Task: estimate the DD-PBE0 on HSE06 geometries result for a pair made of Zr replacing Al and Ca replacing Al (Zr_Al–Ca_Al) in sapphire (Al2O3) (charge +2, spin 1, about C1 symmetry, nucleus: Al with 6 O at 1.79 to 2.16 Å, 2.16 Å from the atom with the most spin).
Answer: quadrupole coupling eQVzz/h of ²⁷Al -7.07 MHz and net spin on the atom (in its Voronoi cell) -0.008 electrons

Task: estimate the r2SCAN on HSE06 geometries result for a pair made of a vacancy on the Al sublattice and Ga replacing Al (V_Al–Ga_Al) in wurtzite AlN [P63mc, No. 186] (charge 0, spin 3/2, about Cs symmetry, nucleus: Al with 4 N at 1.86 to 1.89 Å, 3.76 Å from the atom with the most spin, mean of 2 alike).
Answer: quadrupole coupling eQVzz/h of ²⁷Al -2.57 MHz and net spin on the atom (in its Voronoi cell) -0.001 electrons